[HSE] Ir-Co-Ni-Al compound IrCo₂Ni₂Al₅ (P4mm), (110) surface plane, 4.1 Å film: work function φ = 4.73 eV
[SG4] ScW (P4/nmm), (101) surface, 11.8 Å film: work function φ = 3.88 eV
[HISS] Sc2Ni6Si, (0001) film, about 11 Å thick (on the ordered crystal's own axes), with Pd for the outermost Ni: work function φ = 4.36 eV
[GGA-PBEsol] Sc-Pd-In compound Sc₃Pd₂In₃ (P6̄2m), (101̄0) surface plane, 6.4 Å film: work function φ = 3.71 eV
[HSE] NbRuCo, (11-20) film, about 8 Å thick, with Ni for the outermost Co: work function φ = 4.82 eV
[GGA-PBEsol] ordered InP₀.₂As₀.₈ (100) surface (I4/mmm), 7.9 Å film: work function φ = 4.78 eV
[vdW-DF] iridium platinum boride (IrPt₂B₂) (C2/m), (001) surface plane, 10.8 Å film: work function φ = 4.86 eV
[GGA-PBEsol] half-Heusler HfRuSb (110) surface, 8.8 Å film: work function φ = 4.08 eV
[GGA-PBEsol] Ca-Pd-In-Sn compound Ca₃PdIn₃Sn₂ (P6̄2m), (101̄0) surface plane, 19.6 Å film: work function φ = 3.48 eV
[vdW-DF3-opt1] Ru-Ir-Cu-Al compound RuIrCuAl (P4mm), (110) surface plane, 6.1 Å film: work function φ = 5.07 eV
[GGA-PBEsol] Ti-Ta-Zn compound Ti₂TaZn (P4/mmm), (110) surface plane, 9.1 Å film (remark: doubtful: the cells may differ in a second way, such as a distortion that only some of them made, so their differences needn't come from the stated change): work function φ = 4.46 eV
[vdW-DF-C09] calcium nickel carbide (Ca₂NiC₂) (P3̄m1), (010) surface plane, 4.4 Å film: work function φ = 1.44 eV
[rVV10] URh2Ge2 (P4/nmm), (100) surface, 4.1 Å film (remark: not the ground state): work function φ = 3.83 eV
[GGA-PBEsol] Rh-In-Sn compound Rh₂In₂Sn (P4/mbm), (100) surface plane, 3.5 Å film: work function φ = 4.23 eV
[WC] Ti-Ta-Mo compound TiTaMo₂ (Cmcm), (001) surface plane, 9.0 Å film: work function φ = 4.32 eV
[GGA-PBEsol] Ge1 Sc5 Te5 (100) surface (C2/m), 18.1 Å film: work function φ = 4.04 eV
[GGA-PBEsol] Sc-Rh-Ni-Sn compound Sc₃RhNi₂Sn₃ (P6̄2m), (101̄0) surface plane, 6.3 Å film: work function φ = 3.82 eV
[r2SCAN+SOC] Nb2 Ni1 S4 Se2, Sb(S) (next to 3 Nb) in a sheet, 1 in 12 (remark: doubtful): work function φ = 5.15 eV
[GGA-PBEsol] Ge3 Si3 Ta2 Ti1 (001) surface (C2), 6.7 Å film: work function φ = 4.34 eV
[GGA-PBEsol] La-Au-In-Ga compound LaAuInGa₂, film, in (100) orientation,, about 9 Å thick ({100} on the underlying tetragonal axes), with Sn for the outermost Ga: work function φ = 4.06 eV
[r²SCAN] gold silver antimonide (Au₂Ag₆Sb) (Immm), (010) surface plane, 8.7 Å film: work function φ = 4.12 eV
[r2SCAN+D3(BJ)] Pd-Au-Al compound Pd₄Au₃Al (I4/mmm), (100) surface plane, 10.2 Å film: work function φ = 5.05 eV
[r2SCAN+SOC] RuB (Immm), (010) surface, 9.8 Å film: work function φ = 5.48 eV
[GGA-PBEsol] Fe-Pt-Ga compound FePt₃Ga (C2/c), (001) surface plane, 6.6 Å film: work function φ = 5.15 eV